Computed values

According to PBEsol on r2SCAN+rVV10 geometries, a Ruddlesden-Popper Sr₄Ti₃O₁₀ supercell (2 f.u.) in which Zr replaces 2 of the Ti atoms (lowest arrangement found, stress-free, space group P21/c, the ideal Ruddlesden-Popper cell's axes a ≤ b) (remark: this method missed its lab check; the Ruddlesden-Popper cell can't hold tilts that may lower it) has a high-frequency dielectric constant along a of 5.22, a high-frequency relative permittivity ε∞ in the b direction of 5.22 and a high-frequency dielectric constant along c of 5.10.
According to transition-state theory with Eckart tunneling on ωB97M-V//ωB97X-D3(BJ), the gas-phase reaction of NbBr₅ with CH₃CH(CH₃)OH to form Nb(CH₃CH(CH₃)O)Br₄ by proton transfer and HBr elimination (remark: this method missed its lab check on rates; overstated, as the saddle lies below the reactants) has a log10 k at 100 °C (high-pressure limit, k in cm³ molecule⁻¹ s⁻¹) of -14.4, a log10 k at 200 °C (high-pressure limit, k in cm³ molecule⁻¹ s⁻¹) of -14.7, a log10 k at 300 °C (high-pressure limit, k in cm³ molecule⁻¹ s⁻¹) of -14.8 and a log10 k at 400 °C (high-pressure limit, k in cm³ molecule⁻¹ s⁻¹) of -14.9.
According to binary-encounter-Bethe (BEB) theory on G0W0 levels//ωB97X-D3(BJ), gaseous RuBr3 (name: ruthenium tribromide) (remark: not checked against measurements) has a total ionisation cross section σ_ion for 10 eV electrons of 0.0446 Å², a total ionisation cross section σ_ion for 12 eV electrons of 1.03 Å², a total ionisation cross section σ_ion for 15 eV electrons of 4.14 Å², a total ionisation cross section σ_ion for 20 eV electrons of 8.72 Å², a total ionisation cross section σ_ion for 30 eV electrons of 14.1 Å² and a total ionisation cross section σ_ion for 50 eV electrons of 17.8 Å².
According to rev-vdW-DF2, the reaction 2 MoOCl4(g) + 21/2 SiH2Cl2(g) → MoSi2(s) + MoO2Cl2(g) + 3/2 SiCl4(g) + 7 SiHCl3(g) + 7 H2(g) (remark: this method missed its lab check, putting depositions too far uphill) has a reaction energy from total electronic energies of -5.69 eV, a ΔG_rxn (200 °C, each gas at 1 bar) of -7.41 eV, a ΔG_rxn (300 °C, each gas at 1 bar) of -7.71 eV and a ΔG_rxn (400 °C, each gas at 1 bar) of -8.02 eV.